Calculated properties

Hf2ZrS6, sheet by rev-vdW-DF2 => IP 6.6 eV